Computed values

| crystal | symmetry | case | theory | result |
|---|---|---|---|---|
| LaNbB4 | P6/mmm | - | r²SCAN | zz component of the La electric-field-gradient tensor in its principal axis system -24.4 ×10²¹ V/m²; asymmetry parameter of the electric field gradient at La 0.00; absolute value of eQV_zz/h at the lanthanum nucleus 122 MHz; highest ν$_{NQR}$(La) 26.0 MHz; zz component of the Nb electric-field-gradient tensor in its principal axis system 2.06 ×10²¹ V/m²; asymmetry parameter of the electric field gradient at Nb 0.00 |
| manganese zirconium bromide MnZrBr$_6$ | P$\bar{3}$1c, no. 163 | - | r2SCAN+U+rVV10 | absolute value of eQV_zz/h at the zirconium nucleus 0.804 MHz; highest ν$_{NQR}$(Zr) 0.241 MHz; zz component of the Br electric-field-gradient tensor in its principal axis system -13.1 ×10²¹ V/m²; asymmetry parameter of the electric field gradient at Br 0.40; absolute value of eQV_zz/h at the bromine nucleus 97.8 MHz; highest ν$_{NQR}$(Br) 50.2 MHz |
| AgAu3Ga | P21/m | - | r²SCAN | worst-axis ρ$_{0λ}$ 13.1 ×10⁻¹⁶ Ω m² |
| lanthanum iridium palladium germanide La$_2$IrPdGe$_4$ | Amm2, no. 38 | - | r²SCAN | cell volume per atom 21.0 Å^3/atom |
| manganese nickel arsenide Mn$_2$Ni$_9$As | P4/mmm, no. 123 | - | r²SCAN | absolute value of eQV_zz/h at the arsenic nucleus 14.7 MHz; highest ν$_{NQR}$(As) 7.33 MHz |
| lithium iron oxide Li$_2$FeO$_2$ | C2/m, no. 12 | - | HSE06 | calculated electronic band gap 3.27 eV |
| MgPt$_2$Au$_8$ intermetallic | C2/m, no. 12 | - | r²SCAN | density of states at the Fermi level with spin-orbit coupling 0.35 per eV per atom |
| La4P3Se | Cmmm | - | r2SCAN+rVV10 | free-carrier plasma energy without interband screening 3.38 eV; lowest volume plasmon energy E$_p$ 1.08 eV; transparency window width above the plasmon energy 0.38 eV; solar-weighted absorptance of an optically thick sample 67 %; luminous transmittance of a 10 nm thick film 52 %; width of the hyperbolic region 0.00 eV |
| K$_3$BS$_3$ | P2$_1$/c, no. 14 | - | r2SCAN+rVV10 | elastic stiffness constant C$_{44}$ 7.0 GPa; elastic stiffness constant C$_{55}$ 7.6 GPa; elastic stiffness constant C$_{66}$ 15.7 GPa; elastic stiffness constant C$_{15}$ -5.4 GPa; elastic stiffness constant C$_{25}$ 0.0 GPa; elastic stiffness constant C$_{35}$ -5.2 GPa |
| sodium promethium chromium oxide NaPmCr$_2$O$_8$ | I$\bar{4}$m2, no. 119 | - | r2SCAN shifted to the HSE06 gap | ordinary refractive index at 589 nm 2.11; index of refraction for c-polarized light (589 nm) 2.24 |
| zirconium cobalt platinum silicide Zr$_2$CoPt$_3$Si$_4$ | P$\bar{4}$m2, no. 115 | - | r²SCAN | normalized volume derivative of the magnetic moment, (V/M)(dM/dV) 5.16; bulk modulus B 182 GPa |
| HoPS | Pnma | - | r²SCAN | m$_e$* along a 0.12 m_0; conduction-band effective mass along b 0.52 m_0; m$_e$* along c 23 m_0 |
| Sr$_2$IrZn$_6$ intermetallic | P$\bar{3}$m1, no. 164 | 193Ir Mössbauer effect | r²SCAN | isomeric shift of iridium referred to Ir metal 0.07 mm/s |
| Ag$_4$SbSe$_4$ | C2/m, no. 12 | - | r2SCAN+rVV10 | volume-normalized absorption cross section of a small nanosphere in water (400–700 nm) 9.5 μm²/μm³; volume-normalized absorption cross section of a small nanosphere in water (700–1350 nm) 6.2 μm²/μm³ |
| magnesium chromium vanadium oxide Mg$_2$CrV$_3$O$_8$ | R$\bar{3}$, no. 148 | - | r2SCAN+U | onset of opposite-spin states below the top of the valence band 1.21 eV; spin splitting between the conduction band edges 0.72 eV |
| gallium protactinium bromide Ga$_2$PaBr$_6$ | R$\bar{3}$, no. 148 | - | r2SCAN+rVV10 | m$_e$* (∥ ab) 12 m_0; m$_e$* along c 5.8 m_0 |
| Sr$_2$Pd$_3$Au$_4$ intermetallic | Fmmm, no. 69 | - | r²SCAN | ΔH$_f$ -0.60 eV per atom |
| ordered HgTe$_{0.8}$Se$_{0.2}$ | R3m, no. 160 | - | r2SCAN+rVV10 | B/G ratio 3.49; compressional wave velocity 2.80 km s⁻¹; shear-wave speed c$_s$ 1.27 km s⁻¹; average speed of sound 1.44 km s⁻¹; characteristic Debye temperature Θ 133 K; κ$_L$,min 0.29 W/(m·K) |
| Ge5SbTe7 | Cm | - | r2SCAN+rVV10 | 4s orbital population per Ge atom (occupied states) 1.8; band center ε_4s − E$_F$ of occupied Ge states -7.42 eV; 4p orbital population per Ge atom (occupied states) 2.3; 5s orbital population per Sb atom (occupied states) 1.9; band center ε_5s − E$_F$ of occupied Sb states -9.06 eV; 5p orbital population per Sb atom (occupied states) 2.8 |
| CeOSe | P4/nmm, no. 129 | - | r²SCAN | energy above the convex hull 0.0 meV atom⁻¹; cohesive energy of the solid 5.98 eV per atom; mass density 7.17 g/cm^3 |
| Cs2KHgBr5 | Cmc21 | - | r2SCAN+rVV10 | energy above the convex hull 31 meV atom⁻¹; cohesive energy of the solid 2.71 eV per atom; mass density 4.46 g/cm^3; SOC-corrected formation energy -1.524 eV per atom |
| La2Co2Cu | Immm | - | r²SCAN | d$_{NN}$(Co–Co) 2.38 Å; distance between the nearest cobalt and copper atoms 2.59 Å; distance between the nearest lanthanum and copper atoms 2.95 Å |
| Li2YIn | Fm-3m | - | r²SCAN | interband ε$_2$ at 3 eV 23; interband ε$_2$ at 5 eV 9.8 |
| KNaGdNbO$_5$ | P4/nmm, no. 129 | - | r²SCAN | 4d orbital population per Nb atom (occupied states) 2.6; mean energy of the filled niobium 4d states measured from the valence band edge -3.81 eV; 2p orbital population per O atom (occupied states) 4.9; mean energy of the filled oxygen 2p states measured from the valence band edge -2.37 eV |
| WMo | P4/nmm | - | r²SCAN | distance between the nearest tungsten and molybdenum atoms 2.73 Å; d$_{NN}$(Mo–Mo) 2.74 Å |
| Sr2Sb2Te | I4/mmm | - | r2SCAN+rVV10 | reflectivity (450 nm) 19 %; reflectivity (550 nm) 43 %; reflectivity (633 nm) 63 %; reflectivity (650 nm) 64 % |
| Ti$_4$VRu$_5$ intermetallic | P4/mmm, no. 123 | - | r²SCAN | Ti 3d projected DOS at the Fermi level (states/eV per Ti atom) 0.22; V 3d projected DOS at the Fermi level (states/eV per V atom) 1.16; Ru 4d projected DOS at the Fermi level (states/eV per Ru atom) 0.18 |
| GdRh$_5$ intermetallic | P6/mmm, no. 191 | - | r²SCAN | m(Gd) 7.04 μ_B |
| Ag$_2$MnAsS$_4$ | I$\bar{4}$, no. 82 | - | r²SCAN | 4d orbital population per Ag atom (occupied states) 9.8; band center ε_4d − E$_F$ of occupied Ag states -3.62 eV; 3d orbital population per Mn atom (occupied states) 5.3; band center ε_3d − E$_F$ of occupied Mn states -2.97 eV; 4s orbital population per As atom (occupied states) 1.8; band center ε_4s − E$_F$ of occupied As states -11.68 eV |
| Ca$_3$MgIn$_2$ intermetallic | Cmmm, no. 65 | - | r²SCAN | zz component of the Mg electric-field-gradient tensor in its principal axis system -0.44 ×10²¹ V/m²; asymmetry parameter of the electric field gradient at Mg 0.20; absolute value of eQV_zz/h at the magnesium nucleus 2.12 MHz; highest ν$_{NQR}$(Mg) 0.631 MHz; zz component of the In electric-field-gradient tensor in its principal axis system 2.76 ×10²¹ V/m²; asymmetry parameter of the electric field gradient at In 0.54 |
| silver cadmium manganese bromide Ag$_2$CdMnBr$_6$ | R3, no. 146 | - | r2SCAN+U+rVV10 | splitting between the top valence band and the next same-spin band 0.00 eV |
| MnPd$_3$Cu$_3$ intermetallic | P6$_3$/m, no. 176 | - | r²SCAN | ΔH$_f$ -0.17 eV per atom |